First-principles data

Crystal; System; Theory; Remark; E_seg relative to a substitutional site in bulk CuAl₂ (negative if bound) [eV]
Ru_Cu substitutional defect at the (112) symmetric [11̄0]-tilt grain boundary in θ-CuAl₂; Cu substitutional site, 1.5 Å off the boundary plane, 1 solute/0.83 nm²; DFT (r2SCAN); not checked against measurements; -0.74